Computed values

We ran r²SCAN+rVV10 on a 2-atom Mn cluster on Al(111) (remark: this method missed its lab check; reactions weren't searched for, so a lower one may exist) and found that its energy of a form that breaks surface bonds, relative to the lowest intact form is -0.88 eV.
When an intermediate of the gas-phase ligand exchange Cu(dmap)2 + SiH2Cl2 → CuH(dmap) + SiHCl2OCH(CH2N(CH3)2)(CH3) (doublet, with both the old and the new bonds; dmap: 1-dimethylamino-2-propoxide) is calculated with ωB97X-D3(BJ), the entropy at 298 K and 1 bar relative to the separated reactants is -197.9 J/(mol K), the Cu-Si distance (additional bond between the two reactants) is 2.58 Å, the Cu-Si Mayer bond order (additional bond between the two reactants) is 0.32, the Cu-Cl distance (additional bond between the two reactants) is 2.37 Å, the Cu-Cl Mayer bond order (additional bond between the two reactants) is 0.50 and the total Hirshfeld charge on the first reactant's atoms is 0.43 e.
We ran r2SCAN on a free-standing 4.88 nm thick (100) film of AlPt (#198) (40 atomic layers, both surfaces Al/Pt-terminated and cleaved 0.92 Å above the next Al/Pt layer) (remark: not checked against measurements) and found that its excess energy over the bulk crystal (0 K) is 0.057 eV/atom and its excess energy per nominal surface area (0 K) is 1.53 J/m².
We ran one-shot HSE06 on r²SCAN+rVV10 orbitals and geometries on an unsupported (210) nanosheet comprising 12 cationic layers of antipolar Pbca-ZrO₂ (clean slab, indexed to a 10.1 × 5.3 × 5.1 Å bulk cell) (remark: not checked against measurements; the k-mesh can miss a band edge) and found that its ionisation energy (mean of both faces) is 6.63 eV, its electron affinity (mean of both faces) is 1.45 eV and its calculated band gap (counting any surface states) is 5.18 eV.
When an O atom (bonded to 2 In and 1 Ga; 2.82 Å from the defect) at an O vacancy (charge +2; the missing O was bonded to 3 In; nearest metals In at 2.2 Å, In at 2.3 Å, In at 2.4 Å, Ga at 3.6 Å and Ga at 3.8 Å) in non-crystalline In-Ga oxide of metal composition In:Ga = 3:1 is calculated with r2SCAN (remark: such values missed their lab check; a learned potential made the glass; includes a lasting rearrangement of the glass), the quadrupole coupling C_Q of ¹⁷O is 6.39 MHz and the field-gradient asymmetry η is 0.31.
When the N–vacancy complex (Nᵢ–V_Ca) in CaAl₂ (#227) is calculated with RPBE + defect scattering theory (remark: not checked against measurements; a host atom left its site as it relaxed), the residual resistivity in the dilute limit is 19.4 μΩ cm per at.%.
When Ti_4 cluster on monolayer MoSe₂ (lowest in energy among the flat-lying isomers) is calculated with r²SCAN+rVV10, the shortest Ti-Ti distance within the cluster is 2.69 Å, the shortest distance to a surface Se atom is 2.38 Å, the net Bader charge on the cluster is 3.21 e, the net Hirshfeld spin moment on the cluster is 2.8 μB and the adhesion energy against the free cluster frozen in this shape (positive if bound) is 6.62 eV.
When an N atom (in C10H24N3W; bonded to C and W, and to Mo of the surface) of reacted W(NtBu)2(NMe2)2 (split into C10H24N3W (on Mo) and C2H6N (on Mo)) on Mo(110) (clean surface) (coverage = 0.65/nm2) is calculated with r²SCAN on r²SCAN+rVV10 geometries (remark: other products may be lower), the Bader charge of N (ground state) is -1.25 e, the Bader charge of N (with the core hole, counting its charge) is -1.19 e and the adsorbate's gain of Bader electrons with the core hole (which overstates the charge transfer) is 0.83.